First-principles data

Compound	Space group	Theory	Remark	ΔHf [eV per atom]
MgHgPb2As4	I-4	DFT-HSE06	-	-0.08
Zn-Ga-Mg compound Zn2GaMg	No. 51	DFT (LDA)	doubtful: it includes the strain energy of another functional's geometry	-0.05
C5H8F4N2O	No. 15	TM	doubtful: it includes the strain energy of another functional's geometry	-0.26
In-Bi compound In4Bi	No. 164	DFT-PBEsol	-	0.02
copper tin oxide Cu2SnO4	No. 12	DFT-PBEsol	-	-0.96
Ti-V compound Ti3V2	No. 166	DFT-PBEsol	-	0.07
CdHg3STe3	No. 25	DFT (LDA)	doubtful: it includes the strain energy of another functional's geometry	-0.23
BaSc2FeO6	R-3	DFT-r2SCAN	-	-2.77